Calculated properties

When Bi₂Sr₄O [I4mm] is calculated with r2SCAN+rVV10 shifted to the HSE06 gap, the zero-frequency electronic refractive index is 2.84, the high-frequency relative permittivity is 8.08, the refractive index at 589 nm is 3.49, the optical anisotropy Δn in the long-wavelength limit is 0.091, the Δn at 589 nm is 0.089 and the photon energy at which the direct absorption coefficient reaches 1 μm⁻¹ is 1.61 eV. When VO₂F (vanadium dioxide fluoride) [P1] is calculated with r2SCAN shifted to the HSE06 gap, the zero-frequency electronic refractive index is 2.25, the high-frequency relative permittivity is 5.05, the refractive index at 589 nm is 2.38, the optical anisotropy Δn in the long-wavelength limit is 0.415, the Δn at 589 nm is 0.481 and the Abbe's number is 12. We ran r2SCAN shifted to the HSE06 gap on CsAuH4 [C2/c] and found that its zero-frequency electronic refractive index is 1.72, its high-frequency relative permittivity is 2.97, its refractive index at 589 nm is 1.77, its optical anisotropy Δn in the long-wavelength limit is 0.107, its Δn at 589 nm is 0.118 and its Abbe's number is 25. We ran r2SCAN shifted to the HSE06 gap on Ti₄Bi₂NaKO₁₂ [Amm2] and found that its zero-frequency electronic refractive index is 2.17, its high-frequency relative permittivity is 4.69, its refractive index at 589 nm is 2.23, its optical anisotropy Δn in the long-wavelength limit is 0.034, its Δn at 589 nm is 0.028 and its Abbe's number is 25. We ran r2SCAN+rVV10 shifted to the HSE06 gap on UBi₂AgS₆ [R3] and found that its zero-frequency electronic refractive index is 2.99, its high-frequency relative permittivity is 8.92, its refractive index at 589 nm is 3.40, its optical anisotropy Δn in the long-wavelength limit is 0.075, its Δn at 589 nm is 0.101 and its photon energy at which the direct absorption coefficient reaches 1 μm⁻¹ is 2.47 eV. We ran r2SCAN shifted to the HSE06 gap on InMg₂AgS₄ [Cm] and found that its zero-frequency electronic refractive index is 2.20, its high-frequency relative permittivity is 4.84, its refractive index at 589 nm is 2.35, its optical anisotropy Δn in the long-wavelength limit is 0.033, its Δn at 589 nm is 0.133 and its photon energy at which the direct absorption coefficient reaches 1 μm⁻¹ is 1.93 eV. We ran r2SCAN+rVV10 shifted to the HSE06 gap on MoW₇Se₁₆ [P6̄m2] and found that its zero-frequency electronic refractive index is 3.45, its high-frequency relative permittivity is 11.9, its refractive index at 589 nm is 4.29, its optical anisotropy Δn in the long-wavelength limit is 0.672, its Δn at 589 nm is 1.492 and its photon energy at which the direct absorption coefficient reaches 1 μm⁻¹ is 1.93 eV. When CdMg₂Cs₃Cl₉ [P3̄m1] is calculated with r2SCAN+rVV10 shifted to the HSE06 gap, the zero-frequency electronic refractive index is 1.75, the high-frequency relative permittivity is 3.05, the refractive index at 589 nm is 1.77, the optical anisotropy Δn in the long-wavelength limit is 0.000, the Δn at 589 nm is 0.000 and the Abbe's number is 45. When Tl2TiW3O12 [R-3m] is calculated with r2SCAN shifted to the HSE06 gap, the zero-frequency electronic refractive index is 2.33, the high-frequency relative permittivity is 5.41, the refractive index at 589 nm is 2.44, the optical anisotropy Δn in the long-wavelength limit is 0.095, the Δn at 589 nm is 0.109 and the Abbe's number is 16. We ran r2SCAN shifted to the HSE06 gap on BaC4O4 [I4/mcm] and found that its zero-frequency electronic refractive index is 1.84, its high-frequency relative permittivity is 3.37, its refractive index at 589 nm is 1.89, its optical anisotropy Δn in the long-wavelength limit is 0.218, its Δn at 589 nm is 0.246 and its Abbe's number is 20. When C₁₀H₁₂ClN₃O₃S [Cc] is calculated with r2SCAN+rVV10 shifted to the HSE06 gap, the zero-frequency electronic refractive index is 1.72, the high-frequency relative permittivity is 2.96, the refractive index at 589 nm is 1.75, the optical anisotropy Δn in the long-wavelength limit is 0.141, the Δn at 589 nm is 0.150 and the Abbe's number is 29. We ran r2SCAN+U+rVV10 shifted to the HSE06 gap on Na5FeCl8 [Cmmm] and found that its zero-frequency electronic refractive index is 1.68, its high-frequency relative permittivity is 2.84, its refractive index at 589 nm is 1.74, its optical anisotropy Δn in the long-wavelength limit is 0.019, its Δn at 589 nm is 0.028 and its Abbe's number is 16. We ran r2SCAN+U shifted to the HSE06 gap on FeAmO3 [Pnma] and found that its zero-frequency electronic refractive index is 2.31, its high-frequency relative permittivity is 5.35, its refractive index at 589 nm is 2.44, its optical anisotropy Δn in the long-wavelength limit is 0.067, its Δn at 589 nm is 0.103 and its Abbe's number is 9.6. When Mn₂AgNaBr₆ [R3] is calculated with r2SCAN+U+rVV10 shifted to the HSE06 gap, the zero-frequency electronic refractive index is 1.95, the high-frequency relative permittivity is 3.80, the refractive index at 589 nm is 2.00, the optical anisotropy Δn in the long-wavelength limit is 0.014, the Δn at 589 nm is 0.015 and the Abbe's number is 26. When AuCs₂Cl [Cmcm] is calculated with r2SCAN+rVV10 shifted to the HSE06 gap, the zero-frequency electronic refractive index is 2.22, the high-frequency relative permittivity is 4.93, the refractive index at 589 nm is 2.32, the optical anisotropy Δn in the long-wavelength limit is 0.449, the Δn at 589 nm is 0.364 and the photon energy at which the direct absorption coefficient reaches 1 μm⁻¹ is 1.54 eV. We ran r2SCAN+rVV10 shifted to the HSE06 gap on C₁₁H₁₇Br₂N₃Zn [P1̄] and found that its zero-frequency electronic refractive index is 1.76, its high-frequency relative permittivity is 3.08, its refractive index at 589 nm is 1.80, its optical anisotropy Δn in the long-wavelength limit is 0.213, its Δn at 589 nm is 0.252 and its Abbe's number is 23. We ran r2SCAN shifted to the HSE06 gap on AuCuF₅ [P1̄] and found that its zero-frequency electronic refractive index is 1.81, its high-frequency relative permittivity is 3.26, its refractive index at 589 nm is 1.88, its optical anisotropy Δn in the long-wavelength limit is 0.323, its Δn at 589 nm is 0.390 and its Abbe's number is 13. We ran r2SCAN+rVV10 shifted to the HSE06 gap on PdRb₂Br₄Cl₂ [I4/mmm] and found that its zero-frequency electronic refractive index is 2.25, its high-frequency relative permittivity is 5.05, its refractive index at 589 nm is 2.89, its optical anisotropy Δn in the long-wavelength limit is 0.230, its Δn at 589 nm is 0.708 and its photon energy at which the direct absorption coefficient reaches 1 μm⁻¹ is 2.04 eV. We ran r2SCAN shifted to the HSE06 gap on SnSbO4 [Cmmm] and found that its zero-frequency electronic refractive index is 2.38, its high-frequency relative permittivity is 5.66, its refractive index at 589 nm is 3.51, its optical anisotropy Δn in the long-wavelength limit is 0.299, its Δn at 589 nm is 1.627 and its photon energy at which the direct absorption coefficient reaches 1 μm⁻¹ is 2.10 eV. When Al₂O₃ (aluminum(III) oxide) [P3̄1c] is calculated with r2SCAN shifted to the HSE06 gap, the zero-frequency electronic refractive index is 1.69, the high-frequency relative permittivity is 2.84, the refractive index at 589 nm is 1.70, the optical anisotropy Δn in the long-wavelength limit is 0.018, the Δn at 589 nm is 0.018 and the Abbe's number is 91. Experimentally, Al2O3 (phase not stated) has an electronic permittivity of 3.1. Experimentally, Al2O3 (ruby, R-3c) has a refractive index of 1.77 (ruby). Experimentally, Al2O3 (sapphire, R-3c) has a size of the birefringence of 0.0081 (single crystal, at 600 nm). When CsNbO₈P₂ [P2₁/c] is calculated with r2SCAN shifted to the HSE06 gap, the zero-frequency electronic refractive index is 1.65, the high-frequency relative permittivity is 2.73, the refractive index at 589 nm is 1.67, the optical anisotropy Δn in the long-wavelength limit is 0.044, the Δn at 589 nm is 0.047 and the Abbe's number is 42. We ran r2SCAN+rVV10 shifted to the HSE06 gap on CuLiCl₄ [P2₁/c] and found that its zero-frequency electronic refractive index is 2.39, its high-frequency relative permittivity is 5.71, its refractive index at 589 nm is 3.65, its optical anisotropy Δn in the long-wavelength limit is 0.434, its Δn at 589 nm is 1.032 and its photon energy at which the direct absorption coefficient reaches 1 μm⁻¹ is 1.72 eV. When NbRbCs₂Te₄ [I4̄2m] is calculated with r2SCAN+rVV10 shifted to the HSE06 gap, the zero-frequency electronic refractive index is 2.35, the high-frequency relative permittivity is 5.51, the refractive index at 589 nm is 2.88, the optical anisotropy Δn in the long-wavelength limit is 0.018, the Δn at 589 nm is 0.042 and the photon energy at which the direct absorption coefficient reaches 1 μm⁻¹ is 1.88 eV. When Fe₂Cs₃F₉ [P6₃/mmc] is calculated with r2SCAN+U shifted to the HSE06 gap, the zero-frequency electronic refractive index is 1.53, the high-frequency relative permittivity is 2.34, the refractive index at 589 nm is 1.54, the optical anisotropy Δn in the long-wavelength limit is 0.014, the Δn at 589 nm is 0.016 and the Abbe's number is 57. When BaGa2UCl8 [Pmmm] is calculated with r2SCAN+rVV10 shifted to the HSE06 gap, the zero-frequency electronic refractive index is 1.96, the high-frequency relative permittivity is 3.83, the refractive index at 589 nm is 2.09, the optical anisotropy Δn in the long-wavelength limit is 0.030, the Δn at 589 nm is 0.084 and the photon energy at which the direct absorption coefficient reaches 1 μm⁻¹ is 2.18 eV. We ran r2SCAN shifted to the HSE06 gap on Tl₂ZrAs₂O₈ [P3̄] and found that its zero-frequency electronic refractive index is 1.86, its high-frequency relative permittivity is 3.46, its refractive index at 589 nm is 1.90, its optical anisotropy Δn in the long-wavelength limit is 0.010, its Δn at 589 nm is 0.009 and its Abbe's number is 29. When TaCoSr₄O₈ [Cmmm] is calculated with r2SCAN+U shifted to the HSE06 gap, the zero-frequency electronic refractive index is 2.01, the high-frequency relative permittivity is 4.06, the refractive index at 589 nm is 2.06, the optical anisotropy Δn in the long-wavelength limit is 0.029, the Δn at 589 nm is 0.037 and the Abbe's number is 30. When ReSrO₃ [C2/m] is calculated with r2SCAN shifted to the HSE06 gap, the zero-frequency electronic refractive index is 2.27, the high-frequency relative permittivity is 5.16, the refractive index at 589 nm is 2.47, the optical anisotropy Δn in the long-wavelength limit is 0.365, the Δn at 589 nm is 0.595 and the photon energy at which the direct absorption coefficient reaches 1 μm⁻¹ is 2.27 eV. When Y₃Si₃O₁₀F [P2₁/c] is calculated with r2SCAN shifted to the HSE06 gap, the zero-frequency electronic refractive index is 1.71, the high-frequency relative permittivity is 2.94, the refractive index at 589 nm is 1.73, the optical anisotropy Δn in the long-wavelength limit is 0.032, the Δn at 589 nm is 0.034 and the Abbe's number is 67. We ran r2SCAN+rVV10 shifted to the HSE06 gap on C₃H₁₂B₅NO₁₀ [P1̄] and found that its zero-frequency electronic refractive index is 1.53, its high-frequency relative permittivity is 2.35, its refractive index at 589 nm is 1.54, its optical anisotropy Δn in the long-wavelength limit is 0.037, its Δn at 589 nm is 0.038 and its Abbe's number is 83. We ran r2SCAN+rVV10 shifted to the HSE06 gap on C₁₀H₁₅N₅O₄ [P2₁] and found that its zero-frequency electronic refractive index is 1.72, its high-frequency relative permittivity is 2.97, its refractive index at 589 nm is 1.76, its optical anisotropy Δn in the long-wavelength limit is 0.306, its Δn at 589 nm is 0.346 and its Abbe's number is 27. We ran r2SCAN+rVV10 shifted to the HSE06 gap on EuFrBr₃ [Cmcm] and found that its zero-frequency electronic refractive index is 1.74, its high-frequency relative permittivity is 3.03, its refractive index at 589 nm is 1.78, its optical anisotropy Δn in the long-wavelength limit is 0.029, its Δn at 589 nm is 0.041 and its Abbe's number is 24.